compound & space group & theory & result \\
\hline
CoNi3Al2 & P2/m & r2SCAN & theoretical density 6.987 g/cc; avg. NN distance rNN 2.458 Å; lattice parameter a 4.133 Å; cell length b 2.722 Å; c-axis lattice parameter 6.193 Å; conventional unit-cell parameter β 99.68 degrees \\
In2BN2P & Imm2 & r2SCAN & theoretical density 5.812 g/cc; avg. NN distance rNN 1.853 Å; lattice parameter a 3.430 Å; cell length b 9.707 Å; c-axis lattice parameter 5.139 Å; average distance from the In site to its 3 nearest neighbors 2.192 Å \\